Simulation summary

[PBEsol ΔSCF on r2SCAN+rVV10 geometries] (2×2)-O_hcp/Ru(0001) at θ_O = 0.25, Ru atom (bonded to 7 C, and to 3 Ru of the surface) of intact adsorbed tricarbonyl(2,3-dimethylbutadiene)ruthenium, coverage 0.99 per nm² (remark: its lab check passed, but had no case like this; at best metastable, as a reacted form is lower; less sure for a transition metal in a compound): core-level Ru 3d5/2 binding energy (from the Fermi level, calibrated to one measured line) = 280.62 eV, core-level Ru 3d5/2 binding-energy shift (relative to the substrate's own line) = 0.63 eV